First-principles data

EAM (force field) gives Ag<sub>4</sub>Al<sub>5</sub> in P-1 a volume of 16.7 Å³ per atom. WC gives substitutional Sn on the As site (Sn<sub>As</sub>) in As<sub>2</sub>CuFe<sub>2</sub>H<sub>2</sub>O<sub>10</sub> in P-1 (substituted fraction x = 1/4) (remark: not the ground state; doubtful) a net spin moment of the cell of 17 μB and a largest spin moment on one atom of 4.004 μB. optB88-vdW gives a neutral Sn vacancy defect (Vac<sub>Sn</sub>) in BiPt<sub>9</sub>Sn<sub>2</sub> in P4/mmm (24-atom cell, chemical potentials of the pure elements) (remark: doubtful: it includes the strain energy of another functional's geometry) a formation energy of 0.64 eV. r2SCAN+rVV10 predicts that neutral interstitial S (S<sub>i</sub>) in AlCrLa<sub>3</sub>S<sub>7</sub> in P6<sub>3</sub> (periodic cell with 24 atoms) has a calculated widest gap near the Fermi level of 0.565 eV. TM predicts that Ni3GeSi2 in P21/m has a density of states within about 0.4 eV of the Fermi level of 0.315 states/eV per atom. PBEsol predicts that substitutional Ga on the Al site (Ga<sub>Al</sub>) in Al<sub>2</sub>La<sub>3</sub>Mg in P4/mmm (substituted fraction x = 1/8) has a substitution energy of -0.42 eV. r2SCAN+SOC gives a neutral Ti vacancy defect (Vac<sub>Ti</sub>) (site 1 of 3) in Al<sub>2</sub>C<sub>3</sub>Hf<sub>2</sub>Ti<sub>3</sub> in R3m (periodic cell with 40 atoms) a density of states within about 0.4 eV of the Fermi level of 0.382 states/eV per atom. PBEsol gives Al<sub>8</sub>CuRu<sub>3</sub> in Immm a bulk modulus of 160 GPa.